First-principles data

With LDA on PBEsol geometries, we obtain for randomly located hydrogen interstitial defects (H_i) in molybdenum (Im-3m) (3.0 defects per 100 lattice sites) a density of states at the Fermi level of 0.58 states/(eV atom).
With r²SCAN, we obtain for a free-standing (111) slab, 1.12 nm thick, of ruthenium monoaluminide (Pm-3m) (13-atomic-layer slab, Al termination on both surfaces, ordered Cl overlayer adsorbed on the upper one at a coverage of 6.5 atoms/nm²) a density of states at the Fermi level (per atom of the conductor) of 0.928 states/(eV atom).
With r2SCAN on PBEsol geometries, we obtain for atomic site-swapping disorder in tungsten silicide (I4/mmm) (degree of long-range order η = 0.76, 1 for perfect order, 0 for a random alloy) a density of states at the Fermi level of 0.27 states/(eV atom) and an energy above the perfect crystal of 0.308 eV/atom.
Calculations on a free-standing 1.21 nm diameter [100] nanowire of TiSi2 (Fddd) (with a the shortest axis and c the longest, 39 atoms per repeat, as Ti13Si26) with RPBE on rescaled r2SCAN geometries (remark: partly reconstructed from the ideal cut) yield a density of states at the Fermi level of 0.554 states/(eV atom).
With PBEsol, we obtain for scandium atoms randomly occupying aluminum lattice sites in scandium trialuminide (Pm-3m) (Al-site fraction 8%, overall site fraction 5.8/100) a density of states at the Fermi level of 0.48 states/(eV atom).
With RPBE on rescaled r2SCAN geometries, we obtain for a freestanding 1.2-nm-diameter nanowire oriented along the [10-10] direction of molybdenum monophosphide (P-6m2) (44 atoms/cell, cell formula Mo22P22) (remark: functionals differ widely on its moments) a density of states at the Fermi level of 0.642 states/(eV atom).
With LDA on PBEsol geometries, we obtain for randomly located oxygen interstitial defects (O_i) in titanium (P6_3/mmc) (3.1 defects per 100 lattice sites) a density of states at the Fermi level of 0.95 states/(eV atom).
Calculations on a free-standing 0.46 nm thick (100) film of ZrN (Fm-3m) (2 atomic layers) with r²SCAN yield a density of states at the Fermi level of 0.490 states/(eV atom).
With PBEsol, we obtain for a-HfSi (melt-quench model) (remark: a learned potential made the glass) a density of states at the Fermi level of 0.50 states/(eV atom) and an energy above the Pnma crystal of 0.338 eV/atom.
With RPBE on rescaled r2SCAN geometries, we obtain for a free-standing 0.43 nm thick (100) film of Mo3Si (Pm-3n) (3 atomic layers, both faces Mo/Si-terminated) a density of states at the Fermi level of 0.816 states/(eV atom).
With RPBE on rescaled r2SCAN geometries, we obtain for a free-standing (110) slab, 0.61 nm thick, of nickel monoaluminide (Pm-3m) (slab of 3 atomic layers, ordered H adlayer (8.6 atoms/nm²) on the top surface) a density of states at the Fermi level (per atom of the conductor) of 0.630 states/(eV atom).
Calculations on a free-standing 1.91 nm thick (110) film of IrAl (Pm-3m) (9 atomic layers) with PBEsol on rescaled r2SCAN geometries yield a density of states at the Fermi level of 0.231 states/(eV atom).
Calculations on platinum atoms randomly occupying nickel lattice sites in nickel monosilicide (Pnma) (Ni-site fraction 6%, overall site fraction 3.1/100) with r2SCAN on PBEsol geometries yield a density of states at the Fermi level of 0.26 states/(eV atom).
Calculations on a free-standing 0.48 nm thick (111) film of Ta (Im-3m) (5 atomic layers) with r²SCAN (remark: magnetic here, unlike the bulk, perhaps spuriously; functionals differ widely on its moments) yield a density of states at the Fermi level of 0.722 states/(eV atom).
With LDA on PBEsol geometries, we obtain for randomly located nitrogen interstitial defects (N_i) in moly disilicide (I4/mmm) (3.2 defects per 100 lattice sites) a density of states at the Fermi level of 0.12 states/(eV atom).
Calculations on carbon atoms randomly occupying silicon lattice sites in cobalt disilicide (Fm-3m) (Si-site fraction 4%, overall site fraction 2.9/100) with r2SCAN on PBEsol geometries (remark: many defects may have changed form on relaxing) yield a density of states at the Fermi level of 0.30 states/(eV atom).
Calculations on silicon atoms randomly occupying nickel lattice sites in dinickel silicide (Pnma) (Ni-site fraction 5%, overall site fraction 3.1/100) with r2SCAN on PBEsol geometries yield a density of states at the Fermi level of 0.43 states/(eV atom).
With LDA on PBEsol geometries, we obtain for atomic site-swapping disorder in Mo3Al (Pm-3n) (degree of long-range order η = 0.89, 1 for perfect order, 0 for a random alloy) a density of states at the Fermi level of 0.48 states/(eV atom) and an energy above the perfect crystal of 0.054 eV/atom.
Calculations on a free-standing (111) slab, 0.67 nm thick, of iridium (Fm-3m) (slab of 3 atomic layers, ordered H adlayer (7.8 atoms/nm²) on the top surface) with r²SCAN yield a density of states at the Fermi level (per atom of the conductor) of 0.915 states/(eV atom).
Calculations on atomic site-swapping disorder in Re2Al (I4/mmm) (degree of long-range order η = -0.01, 1 for perfect order, 0 for a random alloy) with PBEsol (remark: a cell changed shape, which a film might not allow) yield a density of states at the Fermi level of 0.56 states/(eV atom) and an energy above the perfect crystal of 0.251 eV/atom.
Calculations on a free-standing 1.52 nm diameter [110] nanowire of Au (Fm-3m) (30 atoms per repeat) with RPBE on rescaled r2SCAN geometries yield a density of states at the Fermi level of 0.329 states/(eV atom).
Calculations on a free-standing (111) slab, 0.2 nm thick, of cobalt metal (Fm-3m) (1 monolayer) with PBEsol yield a density of states at the Fermi level of 1.84 states/(eV atom).
Calculations on a free-standing 0.84 nm thick (100) film of PtSi (Pnma) (12 atomic layers, both faces Si-terminated and cut 0.96 Å above the next Pt layer) with r²SCAN yield a density of states at the Fermi level of 0.244 states/(eV atom).
With PBEsol + non-self-consistent spin-orbit coupling on rescaled r2SCAN geometries, we obtain for a free-standing 0.76 nm thick (10-10) film of TaN (P-6m2) (6 atomic layers, unlike faces with the top one Ta-terminated) a density of states at the Fermi level of 0.359 states/(eV atom).
Calculations on a freestanding 1.35-nm-diameter nanowire oriented along the [100] direction of copper dialuminide (I4/mcm) (60 atoms/cell, cell formula Al40Cu20) with r²SCAN (remark: partly reconstructed from the ideal cut) yield a density of states at the Fermi level of 0.421 states/(eV atom).
Calculations on a free-standing (100) slab, 1.14 nm thick, of metallic rhodium (Fm-3m) (slab of 6 atomic layers, ordered F adlayer (6.9 atoms/nm²) on the top surface) with PBEsol on rescaled r2SCAN geometries yield a density of states at the Fermi level (per atom of the conductor) of 1.28 states/(eV atom).
Calculations on a free-standing (11-20) slab, 1.17 nm thick, of tungsten monocarbide (P-6m2) (8 monolayers) with r²SCAN (remark: magnetic here, unlike the bulk, perhaps spuriously; functionals differ widely on its moments) yield a density of states at the Fermi level of 0.215 states/(eV atom).
With LDA on PBEsol geometries, we obtain for a-Cu80N20 (melt-quench model) (remark: some light atoms bonded to each other; partly a metal with trapped N2 molecules; its elements have begun to separate, so it may depend on the cell's size; not fully relaxed; a learned potential made the glass) a density of states at the Fermi level of 0.27 states/(eV atom).
Calculations on randomly placed Si vacancies in W5Si3 (I4/mcm) (6.2 per 100 lattice sites, or 17% of the Si sites) with r2SCAN on PBEsol geometries yield a density of states at the Fermi level of 0.51 states/(eV atom).
Calculations on a free-standing (0001) slab, 4.97 nm thick, of osmium (P6_3/mmc) (23 monolayers) with RPBE on rescaled r2SCAN geometries yield a density of states at the Fermi level of 0.718 states/(eV atom).
Calculations on a-TaC (melt-quench model) with PBEsol (remark: some light atoms bonded to each other; a learned potential made the glass) yield a density of states at the Fermi level of 0.35 states/(eV atom) and an energy above the Fm-3m crystal of 0.608 eV/atom.
With PBEsol on rescaled r2SCAN geometries, we obtain for a free-standing (100) slab, 0.89 nm thick, of copper (Fm-3m) (5 monolayers) a density of states at the Fermi level of 0.313 states/(eV atom).